We ran hybrid DFT (HSE06) on Bi₄SnS₇ (Cm) and found that its calculated minimum direct energy gap is 0.78 eV, its calculated E_gap with SO coupling is 0.08 eV and its calculated min. direct gap (incl. SOC) is 0.30 eV.